crystal & symmetry & system & theory & result \\
\hline
Ru2NbCe & P4/mmm, #123 & - & r2SCAN meta-GGA & atomic volume 18 Å3/atom \\
AuSc17Ga6O36 & P1 & - & HSE06 hybrid DFT & calculated band-gap energy 3.1 eV \\
Hf3Si2As4 & Pmmn & (001) surface, slab: large & r2SCAN meta-GGA & r2SCAN-calculated hydrogen adsorption energy ΔE_H -0.45 eV \\
Gd15CuO24 & R-3 & - & r2SCAN meta-GGA & atomic volume 15 Å3/atom \\